compound  symmetry  system  theory  remark  highest zone-center phonon [cm-1]
LaRu  Pm-3m  -  HSEsol+SOC  without LO-TO splitting  120
ordered Sn0.5Ge0.25Si0.25  P-4m2  -  SOGGA  without LO-TO splitting  333
FePdCu2  P4mm  uniaxial strain ε = -1% along [100]  EAM (force field)  without LO-TO splitting  262
ordered Ba0.5Sr0.5HfO3  R3  under 2.5 GPa pressure  DFT (PBEsol)  without LO-TO splitting  677
MnNi2  Fd-3m  -  r2SCAN meta-GGA  not the ground state; without LO-TO splitting  409
Cu6SnWSe4S4  Imm2  +2.4% (010) biaxial strain, out-of-plane dimension fixed  r2SCAN meta-GGA  without LO-TO splitting  427
NiAs-type PtSn  -  (0001) in-plane biaxial strain of -1.5%  HSE06 hybrid DFT  without LO-TO splitting  189
ordered Ba0.5Sr0.5In0.25Ga0.75Al  I4mm  under +4.5% shear between [110] and [001]  r2SCAN meta-GGA  without LO-TO splitting  267
BeHg3S4  P-43m  -  r2SCAN meta-GGA  without LO-TO splitting  464
ordered AgZnInTe0.5Se2.5  P1  -  PET-OMat-S (machine-learned potential)  without LO-TO splitting  213
Rb2CN2  C2/m  -  DFT (PBEsol)  without LO-TO splitting  1981
Ca4GeSe5  I4  -  PET-OMAD-S (machine-learned potential)  without LO-TO splitting  204